First-principles data

Nb8Fe (Fmmm), (012) surface, no spin by r2SCAN -> surface energy 2.45 J/m²
cubic BaTiO3 (Pm-3m), (110) surface by r2SCAN -> surface energy 1.17 J/m²
Ca3 Fe1 Mg1 Na1 O14 Si4(101) surface (P1, No. 1) by r²SCAN+U -> surface energy 1.01 J/m²
In6 K1 Pt1(101) surface (P4/mmm, No. 123) by r2SCAN -> surface energy 0.57 J/m²
A15 Nb3Ge(210) surface (Pm-3n, No. 223) by r2SCAN -> surface energy 2.11 J/m²
orthorhombic CaBi2Ta2O9(111) surface by r²SCAN+rVV10 -> surface energy 1.21 J/m²
O1 Sc4 Zr1(40-1) surface (C2/c, No. 15) by r2SCAN -> surface energy 1.51 J/m²
yavapaiite-type BaGe(PO4)2 (C2/m), (001) surface by r2SCAN -> surface energy 0.86 J/m²
Ge8 Ni7 Pd1(11-2) surface (P-1, No. 2), no spin by r2SCAN -> surface energy 1.33 J/m²
MoCo3 (P-6m2), (11-20) surface by r2SCAN -> surface energy 2.10 J/m²
half-Heusler NiZnSb(110) surface, no spin by r2SCAN -> surface energy 1.05 J/m²
F1 P1 Sr1 Zn1(103) surface (P4/nmm, No. 129) by r2SCAN -> surface energy 0.77 J/m²